DFT results

formula & space group & system & method & remark & result \\
\hline
alpha-Ge & - & Pt_Ge center, most stable geometry for each charge state & HSE06 & the spin is unsure & ΔE_f (q = -1, E_F = E_VBM) at a hydrostatic volume change ΔV/V_0 = -1.5% -5 meV; ΔE_f (q = -1, E_F = E_VBM) at a hydrostatic volume change ΔV/V_0 = +1.5% 2 meV; formation energy relative to the unstrained crystal at -2% biaxial strain in the (001) plane, most stable orientation, defect charge -1, Fermi energy at the valence band edge -319 meV; formation energy relative to the unstrained crystal at +2% biaxial strain in the (001) plane, most stable orientation, defect charge -1, Fermi energy at the valence band edge -383 meV; E_form(ε = -1%) − E_form(ε = 0), uniaxial σ ∥ [110], q = -1, E_F = E_V, lowest-energy orientation -119 meV; E_form(ε = +1%) − E_form(ε = 0), uniaxial σ ∥ [110], q = -1, E_F = E_V, lowest-energy orientation -137 meV \\
wurtzite GaN & P63mc & Be_Ga-Mn_Ga, most stable geometry for each charge state & HSE06 & not checked against measurements & hydrostatic strain-induced shift in formation energy for charge state q = 0 at ΔV/V = -1.5% -147 meV; hydrostatic strain-induced shift in formation energy for charge state q = 0 at ΔV/V = +1.5% 134 meV; formation enthalpy change of the defect in charge state 0 with +2% equibiaxial strain in the (001) plane 222 meV; E_form(ε = -1%) − E_form(ε = 0), uniaxial σ ∥ [100], q = 0, lowest-energy orientation -79 meV; E_form(ε = +1%) − E_form(ε = 0), uniaxial σ ∥ [100], q = 0, lowest-energy orientation -1 meV \\
α-Al2O3 & R-3c & Cl on O's site next to a vacancy of Al, in its lowest form at each charge & HSE06 & the supercell may bias an open shell's anisotropy; not checked against measurements & ΔE_f (q = -1, E_F = E_VBM) at a hydrostatic volume change ΔV/V_0 = -1.5% 233 meV; ΔE_f (q = -1, E_F = E_VBM) at a hydrostatic volume change ΔV/V_0 = +1.5% -242 meV; formation energy at -2% (001) biaxial strain relative to the unstrained crystal, charge state -1, Fermi level at the valence band maximum 270 meV; formation energy at +2% (001) biaxial strain relative to the unstrained crystal, charge state -1, Fermi level at the valence band maximum -595 meV; E_form(ε = -1%) − E_form(ε = 0), uniaxial σ ∥ [100], q = -1, E_F = E_V, lowest-energy orientation -13 meV; E_form(ε = +1%) − E_form(ε = 0), uniaxial σ ∥ [100], q = -1, E_F = E_V, lowest-energy orientation -165 meV \\